DFT results

formula & system & method & remark & quadrupole coupling eQVzz/h of ⁶⁹Ga [MHz] & net spin on the atom (in its Voronoi cell) [electrons] \\
\hline
hexagonal GaN & Ru_Ga, charge -1, spin 2, about Cs symmetry, nucleus: Ga with 4 N at 1.95 Å, 5.22 Å from the atom with the most spin & DD-PBE0 on HSE06 geometries & the ground state is unsure & -0.63 & 0.003 \\